crystal	symmetry	system	method	result
(010) YHOS surface	P21/m, #11	film 5.8 angstroms in thickness	DFT-LDA	electron affinity 2.51 eV
HfV8Mo2W	P3m1, #156	-	TM	density of states within about 0.4 eV of the Fermi energy 0.769 states/eV per atom
SrBeAsH	P3m1, #156	-	r2SCAN meta-GGA	lattice parameter a 3.999 angstrom; unit-cell parameter c 4.721 angstrom
Zr2PtNiGe4	Pm, #6	Ga at the Ge position (next to 2 Ni and 1 Pt), substituted fraction x = 1/16	OFR2	density of states within about 0.4 eV of the Fermi energy 0.416 states/eV per atom